First-principles data

Crystal, Symmetry, System, lab value, Method, Calculated bandgap [eV]
Ta4WMo3N8, C2/m, +0.75% biaxial strain in the (010) plane, -, r2SCAN, 0.0
Ba4HfSnO8, "C2/m, monoclinic", -, -, HSE06@PBE, 5.0
ScAl2InO6, R3, on the lattice of ScInGa2O6, -, r2SCAN0, 5.7
cobalt aluminide (CoAl), "P-3m1, trigonal", cell parameters taken from CoFe, "unstrained CoAl (Pm-3m): band gap 0 eV (metallic, no gap)", PBEsol, 0.0
Zr2SnO3, "P-6m2, hexagonal", cell parameters taken from Zr2GeO3, -, PBEsol, 0.0
InBSb2, Cm, -, -, PBEsol+SOC, 0.0
ScInSi2O7, "C2, monoclinic", P = 6 GPa, -, PBEsol, 3.8
cubic perovskite rubidium lead iodide, -, -, -, GW (G₀W₀@PBE), 2.2
In5BP2As4, "P1, triclinic", -, -, PBEsol, 0.0
TiAl2, Cmmm, +0.75% biaxial strain in the (001) plane, -, LDA, 0.0
LiBiO3, R-3c, at 4 GPa, LiBiO3 (Pccn) at ambient pressure: optical gap 1.8 eV (diffuse reflectance), HSE06+D3(BJ), 1.9
VGe2Sb, "P3m1, trigonal", -, -, rSCAN, 0.0